Simulation summary

Compound; Theory; Work of separation (WoS) [J/m2]; Shortest nearest-neighbour distance across the interface [angstrom]; Contact potential difference V_CPD [eV]
Mo5Ge3(110) (I4/mcm)/Mo5Si3(110) (I4/mcm) stack; r2SCAN+rVV10; 5.35; 2.53; -0.275
PtSi(100) (Pnma)/Rh(111) (Fm-3m) stack; r2SCAN+rVV10; 4.12; 2.22; -0.0706